DFT-r2SCAN predicts that RbHfAsSe (Pmmn) has a rigidity modulus of 13 GPa and a modulus of elasticity of 35 GPa.
DFT-r2SCAN gives Sc2InS4 (#227) a mass density of 3.49 g/cc, a formation energy ΔEcp relative to the most competing phases of 59 meV atom⁻¹, a cohesive energy per atom of 4.89 eV atom⁻¹ and a Fermi-level density of states of 0.43 per eV per atom.
r²SCAN0 gives Ba24BeHf5O36 (#2) a theoretical electronic band gap of 2.92 eV.
r²SCAN+rVV10 predicts that La4As3H3 (#220) has a net spin moment of 0.00 μB/atom.
r²SCAN+rVV10 gives a (1 3 1) slab of Ba6AgS5 (#12) a vacuum work function of 1.95 eV.
DFT-r2SCAN predicts that Zn4In2O7 (#194) has a net spin moment of 0.00 μB/atom.
HSE06+D3 predicts that W4Sb3As3Se8 (#143) has a net spin moment of 0.00 μB/atom.
DFT-r2SCAN predicts that K2Zn3H8 (#100) has a net spin moment of 0.00 μB/atom.
DFT-r2SCAN gives the (10-12) surface of La3CuSnS7 (P63) an E_surf of 0.65 J/m².
DFT-r2SCAN predicts that Dy2SiO5 (C2/c) has an average volume per atom of 12.8 Å3/atom.
DFT-r2SCAN predicts that SrNd3Os4Si12 (Imm2) (remark: 4f moments left out) has a net spin moment of 0.00 μB/atom.
DFT-r2SCAN predicts that ScPt2Zn (#225) has a mass density of 13.11 g/cc, a formation energy ΔEcp relative to the most competing phases of 62 meV atom⁻¹, a cohesive energy per atom of 5.20 eV atom⁻¹ and a Fermi-level density of states of 0.45 per eV per atom.